First-principles data

[r2SCAN meta-GGA] AuCrY2C [P4/mmm]: dNN(Cr–C) = 1.94 Å, dNN(Y–C) = 2.49 Å, dNN(Y–Au) = 3.16 Å